Computed values

formula  symmetry  method  formation energy per atom [eV per atom]
TlGaO2(OH)2  P2_1/c  HSE06+D3  -1.23
Sc8HfB12N2F  P-3m1  r2SCAN  -1.27
Cs2TlAlF6  Fm-3m  r2SCAN+rVV10  -3.25
BiAuO2  Immm  r2SCANh  -0.74
barium ruthenium trioxide (BaRuO3)  P6_3/mmc  r2SCAN  -2.02
Be13BCl5F24  Cm  r2SCAN  -3.11
Ra3SnSi3Se  C2/m  r2SCAN+rVV10  -0.89
TiIr2  Cmcm  r2SCAN  -0.63
Sc6IrO12  R-3  r2SCAN  -3.20
KTi2O4  Pmmn  r2SCAN  -3.02
Na2BaCu4O8  Immm  r2SCAN  -1.26
Sc2MgC  R-3m  r2SCAN  -0.45
K12Mg11AlTe12SCl11  P1  r2SCAN+rVV10  -1.60
Mg3Co2Sc2O8  C2/m  HSE06  -2.65
MgCdBe2Te4  Pc  r2SCAN  -0.61
CaScPd6  P4/mmm  r2SCAN  -0.69